Calculated properties

Formula & Space group & System & Functional & Remark & Result \\
\hline
Al & I4/mmm & In substituting for Al, 1 in 36 & HSE06 & - & ΔE$_{sub}$ 0.7 eV \\
SrCaU2O8 & P2/m & - & MACE-MPA-0 (machine-learned potential) & - & bulk elastic modulus 143 GPa \\
CaB$_{2}$C$_{2}$ & No. 140 & - & PBEsol & - & V/N 10 Å3/atom \\
Sc5Pd4Zn & P4/mmm & - & optPBE-vdW & - & average DOS within approximately ±0.2 eV of the Fermi level 0.759 states/eV per atom \\
CrFeNi14 & P4/mmm & - & r²SCAN+rVV10 & - & average DOS within approximately ±0.4 eV of the Fermi level 1.077 states/eV per atom; spin polarization near the Fermi level -45.34 %; largest local magnetic moment (spin contribution) 3.203 μB \\
TiCu$_{4}$ & No. 87 & (100) facet, 5.8 Å film & r²SCAN & - & average DOS within approximately ±0.2 eV of the Fermi level 0.814 states/eV per atom \\
Mg$_{2}$Al$_{2}$Se$_{3}$Te$_{2}$ & No. 164 & - & r²SCAN+D4 & - & formation energy from the elements -1.1 eV/atom \\
ordered Y$_{3}$Sc$_{0.5}$Ga$_{0.5}$N$_{4}$ & No. 10 & neutral vacancy on the Y sublattice (site 3 of 4), 32-atom cell & DD-RSH-CAM & doubtful: the moment doesn't fit the electron count, so bands are partly filled on this k-mesh & calculated largest E$_{g}$ near the Fermi energy 0.743 eV; calculated energy gap between occupied and unoccupied states 0.000 eV; net spin magnetisation per cell 1.75 μB; largest local magnetic moment (spin contribution) 0.428 μB \\